Simulation summary

crystal  space group  functional  result
langasite-type Ba3Co3O14P2Te  -  r2SCAN+U  ∂E_g/∂p 17.7 meV/GPa; calculated volumetric deformation potential of the energy gap -1.45 eV; calculated derivative of the smallest direct gap with respect to ln V -1.58 eV; d(log moment)/d(log volume) 0.01; bulk modulus B 81.7 GPa
CrMgO4  Cmcm  DFT (r2SCAN)  ∂E_g/∂p 9.5 meV/GPa; calculated volumetric deformation potential of the energy gap -0.64 eV; calculated derivative of the smallest direct gap with respect to ln V 0.18 eV; bulk modulus B 67.0 GPa
C4H4BaO6  P212121  r2SCAN+rVV10  ∂E_g/∂p -11.2 meV/GPa; calculated volumetric deformation potential of the energy gap 0.47 eV; calculated derivative of the smallest direct gap with respect to ln V 0.64 eV; bulk modulus B 41.9 GPa
Fe3O14P4Sr  P21/c  r2SCAN+U  ∂E_g/∂p -13.6 meV/GPa; calculated volumetric deformation potential of the energy gap 1.29 eV; calculated derivative of the smallest direct gap with respect to ln V 1.40 eV; d(log moment)/d(log volume) 0.01; bulk modulus B 94.5 GPa
GaO6RuSb  P42nm  DFT (r2SCAN)  ∂E_g/∂p -0.1 meV/GPa; calculated volumetric deformation potential of the energy gap 0.01 eV; calculated derivative of the smallest direct gap with respect to ln V -0.18 eV; d(log moment)/d(log volume) 0.18; bulk modulus B 227 GPa
F2Ga2O4Si  Pnma  DFT (r2SCAN)  ∂E_g/∂p 57.5 meV/GPa; calculated volumetric deformation potential of the energy gap -8.56 eV; calculated derivative of the smallest direct gap with respect to ln V -8.56 eV; bulk modulus B 149 GPa
BaF7VZn  P21/c  r2SCAN+U  ∂E_g/∂p -2.7 meV/GPa; calculated volumetric deformation potential of the energy gap 0.18 eV; calculated derivative of the smallest direct gap with respect to ln V 0.16 eV; d(log moment)/d(log volume) 0.01; bulk modulus B 65.9 GPa
Sr5W2N7  P-1  DFT (r2SCAN)  ∂E_g/∂p -2.0 meV/GPa; calculated volumetric deformation potential of the energy gap 0.14 eV; calculated derivative of the smallest direct gap with respect to ln V -0.39 eV; bulk modulus B 71.4 GPa
C5H14AsF3O2P2  P-1  r2SCAN+rVV10  ∂E_g/∂p -25.8 meV/GPa; calculated volumetric deformation potential of the energy gap 0.39 eV; calculated derivative of the smallest direct gap with respect to ln V 0.54 eV; bulk modulus B 15.2 GPa
FGaO6P2  C2/c  DFT (r2SCAN)  ∂E_g/∂p 155 meV/GPa; calculated volumetric deformation potential of the energy gap -8.75 eV; calculated derivative of the smallest direct gap with respect to ln V -5.93 eV; bulk modulus B 56.3 GPa
Na2SO4·8H2O  P-1  r2SCAN+rVV10  ∂E_g/∂p 184 meV/GPa; calculated volumetric deformation potential of the energy gap -5.71 eV; calculated derivative of the smallest direct gap with respect to ln V -5.39 eV; bulk modulus B 31.0 GPa
IrNa3O4  Cmmm  DFT (r2SCAN)  ∂E_g/∂p -17.2 meV/GPa; calculated volumetric deformation potential of the energy gap 1.46 eV; calculated derivative of the smallest direct gap with respect to ln V 0.89 eV; d(log moment)/d(log volume) 0.11; bulk modulus B 84.5 GPa
CuC6N2H4SCl  Ima2  r2SCAN+rVV10  ∂E_g/∂p -31.0 meV/GPa; calculated volumetric deformation potential of the energy gap 0.59 eV; calculated derivative of the smallest direct gap with respect to ln V 0.63 eV; bulk modulus B 19.1 GPa
Hg2CdZnS4  I-42m  DFT (r2SCAN)  ∂E_g/∂p 33.3 meV/GPa; calculated volumetric deformation potential of the energy gap -2.12 eV; calculated derivative of the smallest direct gap with respect to ln V -2.12 eV; bulk modulus B 63.7 GPa
GaSe2  P1  r2SCAN+rVV10  ∂E_g/∂p 63.4 meV/GPa; calculated volumetric deformation potential of the energy gap -1.46 eV; calculated derivative of the smallest direct gap with respect to ln V -1.67 eV; bulk modulus B 23.0 GPa
C4H6Cl4Cu4N4  P21/c  r2SCAN+rVV10  ∂E_g/∂p -6.3 meV/GPa; calculated volumetric deformation potential of the energy gap 0.20 eV; calculated derivative of the smallest direct gap with respect to ln V -0.85 eV; bulk modulus B 32.3 GPa